Formula, Symmetry, Method, Density of states within about 0.2 eV of the Fermi energy [states/eV per atom]
As1 Cu1 Ge1 Se1, R3m, r2SCAN+rVV10, 0.127
TaIrCu, Cmcm, optB88-vdW, 0.400